Computed values

At the r2SCAN level, Cu at the Σ5 (310)[001] symmetric tilt grain boundary in fcc Ir (1.07 solute atoms per nm²) (remark: this method missed its lab check) shows an E_seg at the most stable site (reference: most stable site in bulk Ir, negative = bound) of -0.23 eV.